DFT results

According to r²SCAN, the WPt2 (100) surface (Cmcm) has a specific surface energy of 2.78 J/m^2.
At the r²SCAN level, the (0001) surface of Ta2B (P-3m1) shows a specific surface energy of 2.64 J/m^2.